DFT (r2SCAN) run on Ta-Ru-Al compound Ta4Ru3Al [No. 123], (110) surface plane, 4.2 Å film finished: surface energy per unit area = 2.28 J/m^2
DFT-PBEsol run on Pd-Cu-Sn compound PdCu2Sn4 [No. 166], (10-11) surface plane, 3.7 Å film finished: surface energy per unit area = 0.73 J/m^2
EAM (force field) run on Ta-Ag compound Ta3Ag2 [No. 139], (110) surface plane, 7.1 Å film finished: surface energy per unit area = 1.53 J/m^2
hybrid DFT (HSE06) run on CdSiP2 [No. 122], (110) surface plane, 10.0 Å film finished: surface energy per unit area = 0.78 J/m^2
DFT (r2SCAN) run on potassium manganese fluoride (KMnF4) [No. 14], (010) surface plane, 11.5 Å film finished: surface energy per unit area = 0.36 J/m^2
DFT (LDA) run on SnGe7C2 [I-4m2], (100) surface, 3.7 Å film (remark: doubtful: it includes the strain energy of another functional's geometry) finished: surface energy per unit area = 0.79 J/m^2
PET-OMat-S (machine-learned potential) run on CdSnAsSb [No. 160], (11-20) surface plane, 4.4 Å film finished: surface energy per unit area = 0.33 J/m^2
DFT (LDA) run on zirconium zinc oxide (Zr3Zn2O) [No. 213], (001) surface plane, 3.6 Å film (remark: doubtful: it includes the strain energy of another functional's geometry) finished: surface energy per unit area = 2.12 J/m^2